Calculated properties

With DD-PBE0 on HSE06 geometries, we obtain for the Al-Si pair (Al_{Hf}–Si_{Hf}) in polar orthorhombic hafnia (space group Pca21) (charge 0, spin 1/2, about C1 symmetry, nucleus: O with 1 Si at 1.67 Å and 2 Hf at 2.22 to 2.33 Å, 2.67 Å from the atom with the most spin) (remark: a lower, rearranged state exists; the electron may be partly the host's own) an isotropic ¹⁷O hyperfine coupling a of -2.13 MHz, an axial ¹⁷O hyperfine coupling b (A∥ = a + 2b) of -3.43 MHz and a net spin on the atom (in its Voronoi cell) of 0.017 electrons.

With PBEsol on HSE06 geometries, we obtain for a Ca-on-Zr substitution in monoclinic zirconium dioxide (charge -1, spin 1/2, about C1 symmetry, nucleus: O with 3 Zr at 2.04 to 2.18 Å, 2.75 Å from the atom with the most spin) (remark: this charge is never the stable one) an isotropic ¹⁷O hyperfine coupling a of -5.88 MHz, an axial ¹⁷O hyperfine coupling b (A∥ = a + 2b) of -13.4 MHz, a quadrupole coupling eQVzz/h of ¹⁷O of -1.50 MHz and a net spin on the atom (in its Voronoi cell) of 0.086 electrons.